Formula, Case, Method, Remark, "H(298 K) − ΣH(free reactants, 298 K) [kJ mol⁻¹]"
"reactant-side complex (gas-phase ligand exchange, Hf(C₂H₅)F₃ + Zn(C₂H₅)₂ → Hf(C₂H₅)₂F₂ + Zn(C₂H₅)F)", singlet, PBE0-D3(BJ)//ωB97X-D3(BJ), not checked against measurements, -18.4
post-reaction complex for the gas-phase ligand metathesis TaBr₅ + GeH₄ → TaHBr₄ + GeH₃Br, singlet, ωB97M-V//ωB97X-D3(BJ), not checked against measurements, 11.2
post-reaction complex for the gas-phase ligand metathesis AlH(CH₃)₂ + SnCl₄ → AlH(CH₃)Cl + Sn(CH₃)Cl₃, singlet, PW6B95-D3(BJ)//ωB97X-D3(BJ), not checked against measurements, -157.1
intermediate of the gas-phase protolysis Pt(CH3)2CpI + HI → Pt(CH3)CpI2 + CH4, "singlet, whose only reacting bonds are the old Pt-C and the new H-C", PBE0-D3(BJ)//ωB97X-D3(BJ), not checked against measurements, 93.8
reactant complex of the gas-phase ligand exchange Al(CH3)2Cl + Si(CH3)3(N(CH3)2) → Al(N(CH3)2)(CH3)Cl + Si(CH3)4, singlet, PW6B95-D3(BJ)//ωB97X-D3(BJ), not checked against measurements, -120.0
intermediate of the gas-phase ligand exchange Mo((CH3)3CN)2Cl2 + AlH3 → MoH((CH3)3CN)2Cl + AlH2Cl, "singlet, with both the old and the new bonds", PBE0-D3(BJ)//ωB97X-D3(BJ), not checked against measurements, -128.7
the reactant complex of the gas-phase ligand exchange PtH2(CH3)Cp + AlH3 → PtH3Cp + AlH2(CH3), singlet, PW6B95-D3(BJ)//ωB97X-D3(BJ), not checked against measurements, -56.7
intermediate in the gas-phase ligand metathesis HfI₄ + Al(C₂H₅)₃ → Hf(C₂H₅)I₃ + Al(C₂H₅)₂I, "singlet, with both the old and the new bonds", PW6B95-D3(BJ)//ωB97X-D3(BJ), not checked against measurements, -101.5
product complex of the gas-phase protolysis Mo(CH2CHCH2)Cp(CO)2 + HBr → MoCpBr(CO)2 + CH3CHCH2, singlet, ωB97M-V//ωB97X-D3(BJ), not checked against measurements, -87.9
product complex formed when WBr₅ is protonolyzed by HN(CH₃)₂ in the gas phase to W(N(CH₃)₂)Br₄ and HBr, doublet, ωB97M-V//ωB97X-D3(BJ), not checked against measurements; strong spin-orbit coupling is left out, -30.8
the reactant complex of the gas-phase ligand exchange Ru(acac)2(CO)2 + BH3 → RuH(acac)(CO)2 + BH2OC(CH3)(CHC(CH3)(O)), singlet; acac: acetylacetonate, ωB97M-V//ωB97X-D3(BJ), not checked against measurements, -73.3
the reactant complex of the gas-phase ligand exchange CuI + SiCl4 → CuCl + SiCl3I, singlet, PBE0-D3(BJ)//ωB97X-D3(BJ), not checked against measurements, -67.3